Computed values

With HSE06, of the electrons alone, at long wavelengths, we obtain for monoclinic CaHfTa2O8 (#15) a refractive index anisotropy (Δn) of 0.076 and a refr. index of 2.018.
Calculations on monoclinic Gd2MgHfO6 (#11) with HSE06, on the structure from r2SCAN, of the electrons alone, at long wavelengths yield a refractive index anisotropy (Δn) of 0.055 and a refr. index of 1.999.
With r2SCAN, of the electrons alone, at long wavelengths, we obtain for fergusonite LaNbO4 (C2/c) a refractive index anisotropy (Δn) of 0.092 and a refr. index of 2.100. Experiment gives it a refractive index of 2.077 (fergusonite, single crystal, least principal value).
With HSE06, of the electrons alone, at long wavelengths, we obtain for monoclinic CdHfTa2O8 (#15) a refractive index anisotropy (Δn) of 0.087 and a refr. index of 2.072.
Calculations on monoclinic MgHfTa2O8 (#15) with HSE06, of the electrons alone, at long wavelengths yield a refractive index anisotropy (Δn) of 0.083 and a refr. index of 2.028.
With HSE06, on the structure from r2SCAN, of the electrons alone, at long wavelengths, we obtain for M-type GdTaO4 (#15) a refractive index anisotropy (Δn) of 0.107 and a refr. index of 2.039.
Calculations on La2WO6 (C2/c) with r2SCAN, of the electrons alone, at long wavelengths yield a refractive index anisotropy (Δn) of 0.077 and a refr. index of 2.059.
With r2SCAN, of the electrons alone, at long wavelengths, we obtain for monoclinic ordered ScGa0.5Al0.5O3 (#14) a refractive index anisotropy (Δn) of 0.055 and a refr. index of 2.071.
With r2SCAN, of the electrons alone, at long wavelengths, we obtain for Sr2HfSiO6 (Fm-3m) a refractive index anisotropy (Δn) of 0.000 and a refr. index of 1.983.
Calculations on orthorhombic Y2ZrO5 (#63) with r2SCAN, of the electrons alone, at long wavelengths yield a refractive index anisotropy (Δn) of 0.048 and a refr. index of 1.909.
Calculations on monoclinic La2MoO6 (#15) with r2SCAN+U, of the electrons alone, at long wavelengths yield a refractive index anisotropy (Δn) of 0.072 and a refr. index of 2.089.
With r2SCAN, of the electrons alone, at long wavelengths, we obtain for trigonal Ba3PaTa5O18 (#150) a refractive index anisotropy (Δn) of 0.261 and a refr. index of 1.930.